Simulation summary

Compound; Case; Functional; Remark; Result
parallel bilayer of SnS2 on GaSe in AbbA AbC stacking; sites lettered from the bottom, anions in capitals, strained to a common lattice; HSE06-D3(BJ) on r²SCAN+rVV10 geometries; "not checked against measurements; sensitive to the layer spacing, which this method didn't relax"; total energy with respect to AbbA BcA stacking 111.57 meV per unit cell
parallel bilayer of CdI2-type PbCl2 on InSe in AbbA CaB stacking; sites lettered from the bottom, anions in capitals, strained to a common lattice; rev-vdW-DF2; "not checked against measurements; sensitive to the choice of valence shells"; "total energy with respect to AbbA BcA stacking -8.09 meV per unit cell; interlayer gap Δz between the interfacial atomic planes 2.898 angstrom"